Al2PN (Cm) / PBEsol (remark: without LO-TO splitting) / highest optical phonon frequency at Γ 676 cm-1
HfAuAg (110) surface (P4/mmm), thickness t = 7.5 Å / MACE-MPA-0 (machine-learned potential) / surface formation energy 1.13 J/m²